First-principles data

DFT (r2SCAN) run on ScIn(AsO4)2 [I-4m2] finished: Sc-projected ⟨ωph⟩ = 264 cm-1, In-projected ⟨ωph⟩ = 164 cm-1, As-projected ⟨ωph⟩ = 337 cm-1, O-projected ⟨ωph⟩ = 465 cm-1
DFT (r2SCAN) run on Sr2YGaS5 [Cmc21] finished: Sr-projected ⟨ωph⟩ = 109 cm-1, Y-projected ⟨ωph⟩ = 152 cm-1, Ga-projected ⟨ωph⟩ = 175 cm-1, S-projected ⟨ωph⟩ = 227 cm-1
DFT (r2SCAN) run on perovskite CuSeO3 [Pnma] finished: Cu-projected ⟨ωph⟩ = 188 cm-1, Se-projected ⟨ωph⟩ = 258 cm-1, O-projected ⟨ωph⟩ = 437 cm-1
DFT (r2SCAN) run on pyrochlore O7Ru2Tm2 finished: Tm-projected ⟨ωph⟩ = 120 cm-1, Ru-projected ⟨ωph⟩ = 250 cm-1, O-projected ⟨ωph⟩ = 448 cm-1
DFT (r2SCAN) run on B6Co21Ge2 [Fm-3m] finished: Co-projected ⟨ωph⟩ = 220 cm-1, Ge-projected ⟨ωph⟩ = 156 cm-1, B-projected ⟨ωph⟩ = 518 cm-1
DFT (r2SCAN) run on Cu2SSeTeZr [C2/m] finished: average phonon frequency ⟨ω⟩ = 159 cm-1, equivalent Debye temperature for the first phonon frequency moment = 305 K, largest phonon band gap = 79 cm-1, energy of zero-point lattice vibrations = 29.6 meV/atom, constant-volume specific heat capacity at 298 K = 0.309 kJ/(kg K)
DFT (r2SCAN) run on CdPtF6 [R-3] finished: Cd-projected ⟨ωph⟩ = 129 cm-1, Pt-projected ⟨ωph⟩ = 195 cm-1, F-projected ⟨ωph⟩ = 324 cm-1
DFT (r2SCAN) run on orthorhombic perovskite LaO3Tm finished: La-projected ⟨ωph⟩ = 130 cm-1, Tm-projected ⟨ωph⟩ = 147 cm-1, O-projected ⟨ωph⟩ = 367 cm-1
r2SCAN+U run on SmCrO4 [I4122] finished: Sm-projected ⟨ωph⟩ = 137 cm-1, Cr-projected ⟨ωph⟩ = 402 cm-1, O-projected ⟨ωph⟩ = 418 cm-1
DFT (r2SCAN) run on PuH2CP2O6 [C2/m] finished: Pu-projected ⟨ωph⟩ = 120 cm-1, H-projected ⟨ωph⟩ = 1626 cm-1, C-projected ⟨ωph⟩ = 779 cm-1, P-projected ⟨ωph⟩ = 605 cm-1, O-projected ⟨ωph⟩ = 490 cm-1
r2SCAN+rVV10 run on C8H10CoN4O6S2 [P-1] finished: Co-projected ⟨ωph⟩ = 166 cm-1, C-projected ⟨ωph⟩ = 915 cm-1, O-projected ⟨ωph⟩ = 469 cm-1, N-projected ⟨ωph⟩ = 770 cm-1, H-projected ⟨ωph⟩ = 1688 cm-1, S-projected ⟨ωph⟩ = 266 cm-1
r2SCAN+rVV10 run on C10H12FeN6O2PdS4 [P-1] finished: Fe-projected ⟨ωph⟩ = 192 cm-1, Pd-projected ⟨ωph⟩ = 142 cm-1, C-projected ⟨ωph⟩ = 773 cm-1, O-projected ⟨ωph⟩ = 473 cm-1, N-projected ⟨ωph⟩ = 603 cm-1, H-projected ⟨ωph⟩ = 1673 cm-1
r2SCAN+rVV10 run on STe2Y2 [Ibam] finished: Y-projected ⟨ωph⟩ = 131 cm-1, Te-projected ⟨ωph⟩ = 98 cm-1, S-projected ⟨ωph⟩ = 235 cm-1
r2SCAN+rVV10 run on ScTe2Tl [R-3m] finished: average phonon frequency ⟨ω⟩ = 101 cm-1, equivalent Debye temperature for the first phonon frequency moment = 193 K, largest phonon band gap = 31 cm-1, energy of zero-point lattice vibrations = 18.7 meV/atom, constant-volume specific heat capacity at 298 K = 0.193 kJ/(kg K)
r2SCAN+rVV10 run on GaO8Pt3 [R-3m] finished: Pt-projected ⟨ωph⟩ = 196 cm-1, Ga-projected ⟨ωph⟩ = 189 cm-1, O-projected ⟨ωph⟩ = 497 cm-1
r2SCAN+rVV10 run on CdCu2Se2SiTe2 [Fmm2] finished: Cu-projected ⟨ωph⟩ = 121 cm-1, Cd-projected ⟨ωph⟩ = 94 cm-1, Si-projected ⟨ωph⟩ = 330 cm-1, Te-projected ⟨ωph⟩ = 121 cm-1, Se-projected ⟨ωph⟩ = 152 cm-1
r2SCAN+rVV10 run on Ag2GaInSe4 [I-4] finished: Ag-projected ⟨ωph⟩ = 74 cm-1, In-projected ⟨ωph⟩ = 123 cm-1, Ga-projected ⟨ωph⟩ = 174 cm-1, Se-projected ⟨ωph⟩ = 152 cm-1
r2SCAN+rVV10 run on S3TeTl2 [Pnma] finished: Tl-projected ⟨ωph⟩ = 44 cm-1, Te-projected ⟨ωph⟩ = 124 cm-1, S-projected ⟨ωph⟩ = 185 cm-1
r2SCAN+U run on AlCrF6 [R-3] finished: Al-projected ⟨ωph⟩ = 454 cm-1, Cr-projected ⟨ωph⟩ = 348 cm-1, F-projected ⟨ωph⟩ = 349 cm-1
DFT (r2SCAN) run on Mg2NbO6Sc [R3] finished: Mg-projected ⟨ωph⟩ = 321 cm-1, Sc-projected ⟨ωph⟩ = 288 cm-1, Nb-projected ⟨ωph⟩ = 253 cm-1, O-projected ⟨ωph⟩ = 442 cm-1
r2SCAN+rVV10 run on AlAsSSi [P3m1] finished: Al-projected ⟨ωph⟩ = 306 cm-1, Si-projected ⟨ωph⟩ = 339 cm-1, As-projected ⟨ωph⟩ = 169 cm-1, S-projected ⟨ωph⟩ = 254 cm-1
DFT (r2SCAN) run on gallogermanate iodide sodalite (Ga3Ge3INa4O12) finished: Na-projected ⟨ωph⟩ = 190 cm-1, Ga-projected ⟨ωph⟩ = 255 cm-1, Ge-projected ⟨ωph⟩ = 304 cm-1, O-projected ⟨ωph⟩ = 469 cm-1, I-projected ⟨ωph⟩ = 55 cm-1
DFT (r2SCAN) run on Ca3Ga3NbSi2O14 [P321] finished: Ca-projected ⟨ωph⟩ = 188 cm-1, Ga-projected ⟨ωph⟩ = 247 cm-1, Nb-projected ⟨ωph⟩ = 249 cm-1, Si-projected ⟨ωph⟩ = 586 cm-1, O-projected ⟨ωph⟩ = 474 cm-1
DFT (r2SCAN) run on GeSc5Te4 [I4/m] finished: Sc-projected ⟨ωph⟩ = 168 cm-1, Ge-projected ⟨ωph⟩ = 166 cm-1, Te-projected ⟨ωph⟩ = 109 cm-1
DFT (r2SCAN) run on GdBO3 [C2/c] finished: Gd-projected ⟨ωph⟩ = 139 cm-1, B-projected ⟨ωph⟩ = 820 cm-1, O-projected ⟨ωph⟩ = 509 cm-1
DFT (r2SCAN) run on AlH5Sr [Pbcm] finished: Sr-projected ⟨ωph⟩ = 107 cm-1, Al-projected ⟨ωph⟩ = 299 cm-1, H-projected ⟨ωph⟩ = 1031 cm-1
DFT (r2SCAN) run on O6ScSnTa [P42nm] finished: Sc-projected ⟨ωph⟩ = 277 cm-1, Sn-projected ⟨ωph⟩ = 210 cm-1, Ta-projected ⟨ωph⟩ = 171 cm-1, O-projected ⟨ωph⟩ = 453 cm-1
DFT (r2SCAN) run on NdS2 [P21/c] finished: Nd-projected ⟨ωph⟩ = 111 cm-1, S-projected ⟨ωph⟩ = 233 cm-1
DFT (r2SCAN) run on CaMgSn [P-62m] finished: Ca-projected ⟨ωph⟩ = 154 cm-1, Mg-projected ⟨ωph⟩ = 197 cm-1, Sn-projected ⟨ωph⟩ = 103 cm-1
DFT (r2SCAN) run on GeHoLi [P-62m] finished: Li-projected ⟨ωph⟩ = 361 cm-1, Ho-projected ⟨ωph⟩ = 97 cm-1, Ge-projected ⟨ωph⟩ = 149 cm-1
DFT (r2SCAN) run on BaMgO2 [P3121] finished: Ba-projected ⟨ωph⟩ = 101 cm-1, Mg-projected ⟨ωph⟩ = 374 cm-1, O-projected ⟨ωph⟩ = 353 cm-1
r2SCAN+rVV10 run on In2SeTe2 [Cc] finished: In-projected ⟨ωph⟩ = 117 cm-1, Te-projected ⟨ωph⟩ = 104 cm-1, Se-projected ⟨ωph⟩ = 124 cm-1